binary-encounter-Bethe (BEB) theory on G0W0 levels//ωB97X-D3(BJ) predicts that gaseous LaH(NMe2)2 (name: bis(dimethylamido)hydridolanthanum) (remark: not checked against measurements) has a total electron-impact ionization cross section at 50 eV of 24.2 Å², a total electron-impact ionization cross section at 70 eV of 25.0 Å², a total electron-impact ionization cross section at 100 eV of 24.0 Å², a total electron-impact ionization cross section at 200 eV of 18.6 Å², a total electron-impact ionization cross section at 500 eV of 10.7 Å² and a total electron-impact ionization cross section at 1000 eV of 6.45 Å². binary-encounter-Bethe (BEB) theory on G0W0 levels//ωB97X-D3(BJ) predicts that gaseous MoCl(NCMe) (name: (acetonitrile)chloromolybdenum) (remark: not checked against measurements; a ground state's spin is unsure) has a total electron-impact ionization cross section at 50 eV of 17.5 Å², a total electron-impact ionization cross section at 70 eV of 18.0 Å², a total electron-impact ionization cross section at 100 eV of 17.1 Å², a total electron-impact ionization cross section at 200 eV of 13.3 Å², a total electron-impact ionization cross section at 500 eV of 7.68 Å² and a total electron-impact ionization cross section at 1000 eV of 4.63 Å². binary-encounter-Bethe (BEB) theory on G0W0 levels//ωB97X-D3(BJ) gives gaseous Co(NH2) (name: amidocobalt) (remark: not checked against measurements; spin-contaminated) a total electron-impact ionization cross section at 50 eV of 7.14 Å², a total electron-impact ionization cross section at 70 eV of 7.67 Å², a total electron-impact ionization cross section at 100 eV of 7.77 Å², a total electron-impact ionization cross section at 200 eV of 6.81 Å², a total electron-impact ionization cross section at 500 eV of 4.48 Å² and a total electron-impact ionization cross section at 1000 eV of 2.86 Å². binary-encounter-Bethe (BEB) theory on G0W0 levels//ωB97X-D3(BJ) gives gaseous BCl(NMe3) (name: chloro(trimethylamine)boron) (remark: not checked against measurements) a total electron-impact ionization cross section at 50 eV of 16.8 Å², a total electron-impact ionization cross section at 70 eV of 17.5 Å², a total electron-impact ionization cross section at 100 eV of 16.8 Å², a total electron-impact ionization cross section at 200 eV of 13.0 Å², a total electron-impact ionization cross section at 500 eV of 7.51 Å² and a total electron-impact ionization cross section at 1000 eV of 4.52 Å². binary-encounter-Bethe (BEB) theory on G0W0 levels//ωB97X-D3(BJ) predicts that gaseous HfMeCl (name: chloro(methyl)hafnium) (remark: not checked against measurements) has a total electron-impact ionization cross section at 50 eV of 12.5 Å², a total electron-impact ionization cross section at 70 eV of 12.6 Å², a total electron-impact ionization cross section at 100 eV of 11.8 Å², a total electron-impact ionization cross section at 200 eV of 8.96 Å², a total electron-impact ionization cross section at 500 eV of 5.09 Å² and a total electron-impact ionization cross section at 1000 eV of 3.04 Å². binary-encounter-Bethe (BEB) theory on G0W0 levels//ωB97X-D3(BJ) predicts that gaseous HfFCl (name: chlorofluorohafnium) (remark: not checked against measurements) has a total electron-impact ionization cross section at 50 eV of 9.23 Å², a total electron-impact ionization cross section at 70 eV of 9.55 Å², a total electron-impact ionization cross section at 100 eV of 9.20 Å², a total electron-impact ionization cross section at 200 eV of 7.28 Å², a total electron-impact ionization cross section at 500 eV of 4.31 Å² and a total electron-impact ionization cross section at 1000 eV of 2.63 Å². binary-encounter-Bethe (BEB) theory on G0W0 levels//ωB97X-D3(BJ) gives gaseous Ni(CO)3(PH3) (name: tricarbonyl(phosphine)nickel) (remark: not checked against measurements) a total electron-impact ionization cross section at 50 eV of 15.5 Å², a total electron-impact ionization cross section at 70 eV of 17.1 Å², a total electron-impact ionization cross section at 100 eV of 17.6 Å², a total electron-impact ionization cross section at 200 eV of 15.3 Å², a total electron-impact ionization cross section at 500 eV of 9.88 Å² and a total electron-impact ionization cross section at 1000 eV of 6.25 Å². binary-encounter-Bethe (BEB) theory on G0W0 levels//ωB97X-D3(BJ) gives gaseous Sn(NH2)3 (name: triamidotin) (remark: not checked against measurements) a total electron-impact ionization cross section at 50 eV of 12.6 Å², a total electron-impact ionization cross section at 70 eV of 13.1 Å², a total electron-impact ionization cross section at 100 eV of 12.6 Å², a total electron-impact ionization cross section at 200 eV of 9.83 Å², a total electron-impact ionization cross section at 500 eV of 5.69 Å² and a total electron-impact ionization cross section at 1000 eV of 3.43 Å². binary-encounter-Bethe (BEB) theory on G0W0 levels//ωB97X-D3(BJ) gives gaseous In(Me-amd) (name: (N,N'-dimethylacetamidinato)indium) (remark: not checked against measurements) a total electron-impact ionization cross section at 50 eV of 19.9 Å², a total electron-impact ionization cross section at 70 eV of 20.9 Å², a total electron-impact ionization cross section at 100 eV of 20.4 Å², a total electron-impact ionization cross section at 200 eV of 16.3 Å², a total electron-impact ionization cross section at 500 eV of 9.73 Å² and a total electron-impact ionization cross section at 1000 eV of 5.95 Å². binary-encounter-Bethe (BEB) theory on G0W0 levels//ωB97X-D3(BJ) predicts that gaseous SiBr (name: bromosilylidyne radical) (remark: not checked against measurements) has a total electron-impact ionization cross section at 50 eV of 8.51 Å², a total electron-impact ionization cross section at 70 eV of 8.31 Å², a total electron-impact ionization cross section at 100 eV of 7.54 Å², a total electron-impact ionization cross section at 200 eV of 5.42 Å², a total electron-impact ionization cross section at 500 eV of 2.95 Å² and a total electron-impact ionization cross section at 1000 eV of 1.73 Å². binary-encounter-Bethe (BEB) theory on G0W0 levels//ωB97X-D3(BJ) predicts that gaseous MnMe(CO)2 (name: dicarbonyl(methyl)manganese) (remark: not checked against measurements) has a total electron-impact ionization cross section at 50 eV of 12.6 Å², a total electron-impact ionization cross section at 70 eV of 13.7 Å², a total electron-impact ionization cross section at 100 eV of 13.7 Å², a total electron-impact ionization cross section at 200 eV of 11.6 Å², a total electron-impact ionization cross section at 500 eV of 7.20 Å² and a total electron-impact ionization cross section at 1000 eV of 4.49 Å². binary-encounter-Bethe (BEB) theory on G0W0 levels//ωB97X-D3(BJ) gives gaseous HfCpH2 (name: (cyclopentadienyl)dihydridohafnium) (remark: not checked against measurements) a total electron-impact ionization cross section at 50 eV of 17.6 Å², a total electron-impact ionization cross section at 70 eV of 18.1 Å², a total electron-impact ionization cross section at 100 eV of 17.2 Å², a total electron-impact ionization cross section at 200 eV of 13.3 Å², a total electron-impact ionization cross section at 500 eV of 7.67 Å² and a total electron-impact ionization cross section at 1000 eV of 4.62 Å².